First-principles data

With r²SCAN+D3(BJ), we obtain for the (110) surface plane of SrGa2Al (space group #62) (9.1 Å film) a near-Fermi-level density of states (DOS, window half-width ≈ 0.2 eV) of 0.413 states/eV per atom.

Calculations on Zn2PbSnTe4 (space group #10) with PET-OMAD-S (machine-learned potential) yield an atomic volume of 27.0 A^3/atom.